Simulation summary

Crystal	System	Functional	Remark	Initial-state contribution to the O 1s binding energy shift from the average over O atoms in the defect-free film [eV]	Defect-induced initial-state shift in the O 1s binding energy of the same atom [eV]
amorphous Ga-Zn oxide (Ga:Zn = 2:1)	O atom (bonded to 2 Ga and 1 Zn; 2.95 Å from the defect) at interstitial H (charge -1; as a hydroxyl; nearest metals Ga at 2.4 Å, Zn at 2.5 Å, Zn at 2.7 Å, Ga at 3.2 Å and Ga at 3.2 Å)	r²SCAN	not checked against measurements; a learned potential made the glass; metals trap two of the electrons; without the cell's charged background, about 0.2 eV higher per unit of positive charge; with the core hole its sign may differ	0.13	-0.29
amorphous InZnO_x (In/Zn = 1/3)	O atom (bonded to 4 Zn; 3.73 Å from the defect) at interstitial H (charge +1; as a hydroxyl; nearest metals Zn at 2.4 Å, Zn at 2.4 Å, Zn at 2.5 Å, Zn at 2.5 Å and In at 3.0 Å)	r²SCAN	not checked against measurements; a learned potential made the glass; includes a lasting rearrangement of the glass; without the cell's charged background, about 0.2 eV higher per unit of positive charge; with the core hole its sign may differ	-0.20	0.08
amorphous InGaO_x (In/Ga = 1/2)	O atom (bonded to 3 Ga; 3.84 Å from the defect) at interstitial H (charge -1; as H on metal; nearest metals Ga at 1.6 Å, In at 1.9 Å, Ga at 2.9 Å, Ga at 3.3 Å and In at 3.6 Å)	r²SCAN	not checked against measurements; a learned potential made the glass; usually not the lowest form at this charge; without the cell's charged background, about 0.2 eV higher per unit of positive charge; with the core hole its sign may differ	0.01	-0.03
amorphous GaZnO_x (Ga/Zn = 1/1)	O atom (bonded to 3 Ga and 1 Zn; 3.33 Å from the defect) at an O vacancy holding one H (charge -1; as H on metal; the missing O was bonded to 1 Ga and 3 Zn; nearest metals Zn at 1.7 Å, Ga at 1.7 Å, Zn at 1.8 Å, Zn at 2.1 Å and Zn at 3.7 Å)	r²SCAN	not checked against measurements; a learned potential made the glass; it may ionize in a larger cell; metals trap two of the electrons; without the cell's charged background, about 0.2 eV higher per unit of positive charge; with the core hole its sign may differ	-0.33	-0.18
amorphous InGaZnO_x (In/Ga/Zn molar ratio 3/2/1)	O atom (bonded to 4 In; 3.16 Å from the defect) at an O vacancy holding one H (charge +1; as H on metal; the missing O was bonded to 2 In and 1 Ga; nearest metals In at 1.9 Å, In at 2.1 Å, Ga at 2.7 Å, Ga at 3.1 Å and Ga at 3.4 Å)	r²SCAN	not checked against measurements; a learned potential made the glass; without the cell's charged background, about 0.2 eV higher per unit of positive charge; with the core hole its sign may differ	-0.04	-0.02
amorphous InZnO_x (In/Zn = 1/2)	O atom (bonded to 1 In and 3 Zn; 3.31 Å from the defect) at an O vacancy with one H 2.9 Å away (charge -1; as H on metal; the missing O was bonded to 1 In and 3 Zn; the metals nearest to the vacant site are Zn at 1.5 Å, Zn at 1.6 Å, Zn at 1.9 Å, In at 2.7 Å and In at 2.9 Å)	r²SCAN	not checked against measurements; a learned potential made the glass; metals trap two of the electrons, and in HSE06 such forms are almost never as stable as charge +1; without the cell's charged background, about 0.2 eV higher per unit of positive charge; with the core hole its sign may differ	0.37	0.17
amorphous GaZnO_x (Ga/Zn = 5/1)	O atom (bonded to 3 Ga; 3.39 Å from the defect) at an O vacancy holding two H (charge 0; as two H on metals; the missing O was bonded to 3 Ga; nearest metals Ga at 1.9 Å, Ga at 2.1 Å, Ga at 2.6 Å, Ga at 3.0 Å and Ga at 3.4 Å)	r²SCAN	not checked against measurements; a learned potential made the glass; with the core hole its sign may differ	-0.12	-0.22
amorphous In-Ga-Zn oxide (In:Ga:Zn = 1:2:1)	O atom (bonded to 1 In, 1 Ga and 1 Zn; 2.67 Å from the defect) at an O vacancy with one H 3.5 Å away (charge -1; as H on metal; the missing O was bonded to 1 In and 2 Ga; the metals nearest to the vacant site are In at 1.5 Å, Ga at 1.7 Å, In at 2.6 Å, Ga at 2.9 Å and Ga at 3.2 Å)	r²SCAN	not checked against measurements; a learned potential made the glass; metals trap two of the electrons, and in HSE06 such forms are almost never as stable as charge +1; without the cell's charged background, about 0.2 eV higher per unit of positive charge; with the core hole its sign may differ	0.03	-0.06
amorphous InGaO_x (In/Ga = 1/1)	O atom (bonded to 2 In and 2 Ga; 3.23 Å from the defect) at interstitial H (charge -1; as H on metal; nearest metals Ga at 1.8 Å, In at 2.1 Å, In at 2.3 Å, In at 3.0 Å and Ga at 3.3 Å)	r²SCAN	not checked against measurements; a learned potential made the glass; usually not the lowest form at this charge; without the cell's charged background, about 0.2 eV higher per unit of positive charge; with the core hole its sign may differ	0.70	-0.14
amorphous InGaZnO_x (In/Ga/Zn molar ratio 2/3/1)	O atom (bonded to 4 In; 2.95 Å from the defect) at an O vacancy holding two H (charge +2; as one H on metal and a hydroxyl; the missing O was bonded to 1 In and 2 Ga; nearest metals Ga at 1.9 Å, In at 1.9 Å, Ga at 3.1 Å, Ga at 3.2 Å and Ga at 3.6 Å)	r²SCAN	not checked against measurements; a learned potential made the glass; includes a lasting rearrangement of the glass; without the cell's charged background, about 0.2 eV higher per unit of positive charge; with the core hole its sign may differ	0.17	0.11
amorphous InZnO_x (In/Zn = 5/1)	O atom (bonded to 4 In; 3.38 Å from the defect) at an O vacancy (charge +2; the missing O was bonded to 4 In; nearest metals In at 2.3 Å, In at 2.7 Å, In at 2.7 Å, In at 2.8 Å and In at 3.4 Å)	r²SCAN	not checked against measurements; a learned potential made the glass; without the cell's charged background, about 0.2 eV higher per unit of positive charge; with the core hole its sign may differ	0.22	0.04
amorphous InGaZnO_x (In/Ga/Zn molar ratio 5/1/6)	O atom (bonded to 1 In and 2 Zn; 2.83 Å from the defect) at an O vacancy holding one H (charge -1; as H on metal; the missing O was bonded to 3 In and 1 Ga; nearest metals In at 2.2 Å, In at 2.6 Å, Ga at 2.7 Å, In at 2.8 Å and In at 3.3 Å)	r²SCAN	not checked against measurements; a learned potential made the glass; it may ionize in a larger cell; metals trap two of the electrons, and in HSE06 such forms are almost never as stable as charge +1; without the cell's charged background, about 0.2 eV higher per unit of positive charge; with the core hole its sign may differ	-0.44	0.10
amorphous InGaZnO_x (In/Ga/Zn molar ratio 2/1/1)	O atom (bonded to 4 In; 3.75 Å from the defect) at interstitial H (charge -1; as a hydroxyl; nearest metals Zn at 2.6 Å, In at 2.7 Å, In at 3.0 Å, In at 3.1 Å and In at 3.1 Å)	r²SCAN	not checked against measurements; a learned potential made the glass; metals trap two of the electrons, and in HSE06 such forms are almost never as stable as charge +1; includes a lasting rearrangement of the glass; without the cell's charged background, about 0.2 eV higher per unit of positive charge; with the core hole its sign may differ	-0.20	-0.22
amorphous InGaO_x (In/Ga = 1/5)	O atom (bonded to 3 Ga; 3.05 Å from the defect) at an O vacancy holding one H (charge -1; as H on metal; the missing O was bonded to 3 Ga; nearest metals Ga at 1.7 Å, Ga at 1.8 Å, Ga at 2.2 Å, In at 3.2 Å and Ga at 3.4 Å)	r²SCAN	not checked against measurements; a learned potential made the glass; metals trap two of the electrons, and in HSE06 such forms are almost never as stable as charge +1; without the cell's charged background, about 0.2 eV higher per unit of positive charge; with the core hole its sign may differ	-0.20	0.01
amorphous InGaO_x (In/Ga = 2/1)	O atom (bonded to 3 In; 3.44 Å from the defect) at interstitial H (charge -1; as H on metal; nearest metals In at 1.8 Å, In at 2.3 Å, Ga at 2.5 Å, In at 3.2 Å and Ga at 3.5 Å)	r²SCAN	not checked against measurements; a learned potential made the glass; usually not the lowest form at this charge; without the cell's charged background, about 0.2 eV higher per unit of positive charge; with the core hole its sign may differ	-0.35	-0.12
InGaZnO4 (amorphous, quench rate = 3 K/ps)	O atom (bonded to 2 Ga and 1 Zn; 2.94 Å from the defect) at an O vacancy holding one H (charge +1; as H on metal; the missing O was bonded to 1 In, 1 Ga and 1 Zn; nearest metals Zn at 1.8 Å, In at 2.0 Å, Ga at 2.5 Å, Ga at 3.3 Å and In at 3.7 Å)	r²SCAN	not checked against measurements; a learned potential made the glass; without the cell's charged background, about 0.2 eV higher per unit of positive charge; with the core hole its sign may differ	0.08	0.04